formula, symmetry, case, theory, result
Co7Al, Fm-3m, (111) surface, r2SCAN, E_ads(O) from r2SCAN -0.66 eV
Na₃ON₃, "P4/mbm, tetragonal", -, r2SCAN+rVV10, modulus of rigidity 11 GPa; modulus of elasticity 30 GPa
Zn3TiGe2O9, P-3, -, G0W0 from r2SCAN, calculated G0W0 band gap 4.93 eV
HgCd4Te5, R3m, Sb on Te's site, "the study of a defect (r2SCAN+rVV10, against HSE06's band edges)", "E_form (mid-gap Fermi level, growth conditions favoring the defect) 0.76 eV"